We ran harmonic transition-state theory on RPBE//rev-vdW-DF2 on the reaction Al(CH3)3Cl* → Al(CH3)2Cl* + CH3* on W(110) (remark: the barrier may be far too high, as the path may not begin at the reactant's lowest pose; the path may not begin at the reactant's pose) and found that its log10 of the site-normalized backward rate constant in s⁻¹ at unit coverages, 300 °C is -0.4.
We ran DD-r²SCAN on a boron–vacancy defect pair (B_Si–Vac_Si) in zinc-blende SiGe (ordered alloy, lowest-energy configuration for each charge state) (remark: not checked against measurements) and found that its relaxation volume ΔV_rel of the 0 charge state is -23.5 Å^3, its lower bound over defect orientations of the formation energy change per unit tensile biaxial strain in the (001) plane, defect charge 0 is 149 meV/%, its largest (most positive or least negative) strain derivative of the formation energy among defect orientations, (001) biaxial tension, q = 0 is 197 meV/%, its dE_f/dε for uniaxial stress ∥ [110] (ε > 0 in tension, q = 0, min. over orientations) is 41 meV/% and its highest slope of formation energy vs. tensile strain among defect orientations, uniaxial stress along [110], charge 0 is 149 meV/%.
When the reaction MoCp(CO)* → Mo(CO)* + (Cp)* on Mo(321) is calculated with r²SCAN+rVV10//rev-vdW-DF2 (remark: the same calculation in rev-vdW-DF2 missed its lab check; the barrier may be far too high, as the path may not begin at the reactant's lowest pose; DFT didn't follow the whole path), the activation energy from the adsorbed reactant is 0.83 eV.
When the reaction O-H* + Hf(MeCp)2Me2 → O-Hf(MeCp)Me2* + MeCpH (Hf(MeCp)2Me2 = dimethylbis(methylcyclopentadienyl)hafnium) on amorphous TiO2 with 4.1 OH per nm² (1.46 nm² cell) is calculated with r²SCAN+rVV10 (remark: one patch of a glass that a learned potential made), the q_B(reacting O, TS) from Bader charge analysis is -1.19 e, the q_B(reacting H, TS) from Bader charge analysis is 0.44 e and the q_B(reacting Hf, TS) from Bader charge analysis is 2.31 e.